Calculated properties

orthorhombic GaSiSr in Pmmm, #47 was studied in DFT (r2SCAN), where its length of lattice vector a equals 4.177 Å, its unit-cell edge length b equals 4.747 Å, its unit cell dimension c equals 7.229 Å, its ρ equals 4.296 g/cm^3 and its mean nearest-neighbour distance equals 2.715 Å.

Ti2Mo2SSe7 in P3m1 was studied in r2SCAN+rVV10, where its length of lattice vector a equals 3.371 Å, its unit cell dimension c equals 25.70 Å, its ρ equals 5.731 g/cm^3 and its mean nearest-neighbour distance equals 2.524 Å.

Ti2TaNbCu8 in C2/m was studied in DFT (r2SCAN), where its length of lattice vector a equals 8.485 Å, its unit-cell edge length b equals 5.084 Å, its unit cell dimension c equals 8.483 Å, its ρ equals 9.200 g/cm^3, its mean nearest-neighbour distance equals 2.477 Å and its angle β between the conventional lattice vectors a and c equals 120.0 deg.

In5AlAs6 in P3m1 (-2.25% uniaxial strain along [1-100]) was studied in DFT (r2SCAN), where its length of lattice vector a equals 4.195 Å, its unit cell dimension c equals 21.10 Å, its ρ equals 5.342 g/cm^3, its mean nearest-neighbour distance equals 2.577 Å, its shortest In–X distance (X in the first shell) equals 2.607 Å and its maximum distance from In to its first-shell neighbors equals 2.657 Å.

Within DFT (r2SCAN), AlBP2 in R3m (at 1.5 GPa) is found to have a length of lattice vector a of 3.508 Å, a unit cell dimension c of 17.77 Å, a ρ of 2.624 g/cm^3, a mean nearest-neighbour distance of 2.075 Å, a shortest B–X distance (X in the first shell) of 1.966 Å and a maximum distance from B to its first-shell neighbors of 2.116 Å.

cubic Nb3Zn in Pm-3n, #223 was studied in DFT (PBEsol), where its length of lattice vector a equals 5.107 Å, its ρ equals 8.581 g/cm^3 and its mean nearest-neighbour distance equals 2.629 Å.

orthorhombic RuTi5 in Cmmm, #65 was studied in DFT (r2SCAN), where its length of lattice vector a equals 4.524 Å, its unit-cell edge length b equals 13.94 Å, its unit cell dimension c equals 3.093 Å, its ρ equals 5.798 g/cm^3, its mean nearest-neighbour distance equals 2.658 Å and its shortest Ru–X distance (X in the first shell) equals 2.550 Å.

Within DFT (r2SCAN), rhombohedral AlAsSeZn in R3m, #160 (-1% biaxial strain in the (0001) plane) is found to have a length of lattice vector a of 3.969 Å, a unit cell dimension c of 19.73 Å, a ρ of 4.558 g/cm^3, a mean nearest-neighbour distance of 2.425 Å, a shortest Zn–X distance (X in the first shell) of 2.420 Å and a maximum distance from Zn to its first-shell neighbors of 2.472 Å.

tetragonal CsLiS2Zn in I-4m2, #119 was studied in DFT (r2SCAN), where its length of lattice vector a equals 4.044 Å, its unit cell dimension c equals 14.15 Å, its ρ equals 3.865 g/cm^3 and its mean nearest-neighbour distance equals 2.647 Å.

Within DFT (r2SCAN), Y6C2NO3 in C2/m is found to have a length of lattice vector a of 6.037 Å, a unit-cell edge length b of 10.46 Å, a unit cell dimension c of 6.013 Å, a ρ of 5.749 g/cm^3, a mean nearest-neighbour distance of 2.446 Å and an angle β between the conventional lattice vectors a and c of 109.5 deg.

Measurements on AlV3 (Pm-3n) find a = 4.829 Å (A15). A15 AlV3 was studied in DFT (PBEsol), where its length of lattice vector a equals 4.752 Å, its ρ equals 5.565 g/cm^3, its mean nearest-neighbour distance equals 2.446 Å, its shortest V–X distance (X in the first shell) equals 2.376 Å and its maximum distance from V to its first-shell neighbors equals 2.910 Å.

Within hybrid DFT (HSE06), KMg4Sb3 in R-3m is found to have a length of lattice vector a of 4.727 Å, a unit cell dimension c of 37.90 Å, a ρ of 3.406 g/cm^3, a mean nearest-neighbour distance of 2.900 Å, a shortest Mg–X distance (X in the first shell) of 2.744 Å and a maximum distance from Mg to its first-shell neighbors of 2.974 Å.

Within DFT (r2SCAN), Zr3PdAu5Al3 in Imm2 is found to have a length of lattice vector a of 4.566 Å, a unit-cell edge length b of 13.97 Å, a unit cell dimension c of 6.709 Å, a ρ of 11.22 g/cm^3 and a mean nearest-neighbour distance of 2.778 Å.

PtAu3 in P4/mmm was studied in DFT (r2SCAN), where its length of lattice vector a equals 2.903 Å, its unit cell dimension c equals 8.047 Å, its ρ equals 19.25 g/cm^3 and its mean nearest-neighbour distance equals 2.854 Å.

orthorhombic Mo3Nb2 in Fmmm, #69 was studied in DFT (r2SCAN), where its length of lattice vector a equals 4.524 Å, its unit-cell edge length b equals 4.521 Å, its unit cell dimension c equals 16.10 Å, its ρ equals 9.553 g/cm^3, its mean nearest-neighbour distance equals 2.749 Å and its average distance from Nb to its 8 nearest neighbors equals 2.791 Å.

Within DFT (r2SCAN), orthorhombic RhW in Pmma, #51 (-1.2% biaxial strain in the (010) plane) is found to have a length of lattice vector a of 4.372 Å, a unit-cell edge length b of 2.762 Å, a unit cell dimension c of 4.763 Å, a ρ of 16.56 g/cm^3, a mean nearest-neighbour distance of 2.685 Å and a shortest Rh–X distance (X in the first shell) of 2.685 Å.